Computed values

Compound, Case, Method, Shortest N-Ru bond length between adsorbate and surface [Å]
NH3 on the Ru(0001) surface covered by one monolayer of H occupying fcc threefold hollows, "undissociated, 0.99 molecules/nm²", rev-vdW-DF2, 2.38